Calculated properties

GW (G0W0@HSE06) predicts that Al3 As2 Ga1 Ge1 Se1 (Cm) has a theoretical VBM–CBM gap of 2.1 eV.
AM05 gives Mo1 O6 W1 (R3m) ([0001] axis strained uniaxially by -1%) a theoretical VBM–CBM gap of 1.8 eV.
HISS gives HfSnSe2Te2 (C2/m) a theoretical VBM–CBM gap of 0.0 eV.
hybrid DFT (HSE06) gives inverse spinel Mg2SnO4 (Imma) a theoretical VBM–CBM gap of 4.5 eV.